dissociation of adsorbed AlH₂F into adsorbed AlH₂ and F on the Al/Ir-terminated IrAl(110) surface by r²SCAN+rVV10//rev-vdW-DF2 (remark: the same calculation in rev-vdW-DF2 missed its lab check; a bond is so stretched that an adsorbate may be little more than its pieces; the saddle has no imaginary mode on a rigid slab) => activation energy (E_a) relative to the adsorbed reactant state 1.67 eV
self-trapped-hole peroxide state (q = +2) in a-In-Ga-Zn-O with In:Ga:Zn = 5:1:6, within a few Å of an O atom contributing to the VBM, initially fourfold coordinated by Zn (1.96, 1.98, 2.00 Å) and In (2.15 Å) by HSE06 (relaxed in HSE06) (remark: a learned potential made the glass; not checked against measurements, and a related check on crystals missed; one site in one model) => (0/2+) charge transition level below the CBM 1.44 eV, (0/2+) charge transition level above the VBM 0.84 eV
α-AlF₃(011̄2) at its sixfold-coordinated site, ligand transfer F* + SiCl4 → Cl* + SiFCl3, which hands Cl to a top Al atom (originally bonded to 6 F; already with 1 Cl in place of as many F), in-plane supercell area: 1.92 nm2 by r²SCAN+rVV10 (remark: the product has a lower form) => ZPE correction to the reaction energy (separated reactants → separated products) -0.01 eV
Si₀.₅Ge₀.₅(100) slab with one Si-bound OH and one Ge-bound H per dimer, alternating between the two sides of the row, Cl atom (in ClMoO2; bonded to Mo) of the adsorbed product of the step O-H* + MoO2Cl2 → O-MoO2Cl* + HCl, surface coverage 0.82 nm⁻² by PBEsol ΔSCF on r²SCAN+rVV10 geometries (remark: not checked against measurements; one random arrangement of the alloy; the product may have lower forms; less sure, as electrons probably drifted into a level that the hole pulls down) => Cl 2p3/2 binding energy shift relative to Cl bonded to Mo in gas-phase MoO₂Cl₂ -2.33 eV